DFT results

rev-vdW-DF2 gives TeSe2 (R-3m) (+1% strain applied along the [1-100] axis) a lowest ω_opt(Γ) (< 0 if imaginary) of 87.73 cm⁻¹.

DFT (r2SCAN) predicts that Ti2SnN (R-3m) (lattice parameters set to Ti2GeN values) has a lowest ω_opt(Γ) (< 0 if imaginary) of 134.4 cm⁻¹.

DFT (r2SCAN) gives GaGe2P (I-42d) a lowest ω_opt(Γ) (< 0 if imaginary) of 84.03 cm⁻¹, a Tr(κL)/3 at 300 K of 28.19 W/mK, a basal-plane (⊥ c) lattice thermal conductivity at T = 300 K of 29.32 W/mK, a c-axis phonon thermal conductivity κph at T = 300 K of 25.92 W/mK and a κl,avg (300 K, no isotope scattering) of 30.13 W/mK.

PET-OMat-S (machine-learned potential) predicts that Mn2Fe3 (Fmmm) (pressure: 6 GPa) has a lowest ω_opt(Γ) (< 0 if imaginary) of 53.60 cm⁻¹.

PET-MAD-S 1.6 (machine-learned potential) predicts that In2GaAsSb2 (P-4m2) (pressure: 6 GPa) has a lowest ω_opt(Γ) (< 0 if imaginary) of 27.59 cm⁻¹.

PET-OMAD-S (machine-learned potential) gives MnP-type vanadium monosulfide (+0.75% shear deformation between [001] and [100]) a lowest ω_opt(Γ) (< 0 if imaginary) of 147.4 cm⁻¹.

EAM (force field) gives TaAu (P4/nmm) (+2.4% uniaxial strain along [100], other dimensions held) a lowest ω_opt(Γ) (< 0 if imaginary) of 40.98 cm⁻¹.

DFT (r2SCAN) predicts that Li4Pd4Ge (I4/mmm) has a lowest ω_opt(Γ) (< 0 if imaginary) of 86.80 cm⁻¹.